[PET-MAD-S 1.6 (machine-learned potential)] Sr2MgGa7 (C222) (remark: doubtful: the cell and its end members may not have kept one structure): energy of mixing from SrGa4 and SrMg4 in the I4/mmm structure = -58.86 meV/atom
[r²SCAN+D3(BJ)] GaMg₃Sr (Cmcm) (remark: doubtful: it includes the strain energy of another functional's geometry): energy of mixing from SrGa4 and SrMg4 in the I4/mmm structure = -76.75 meV/atom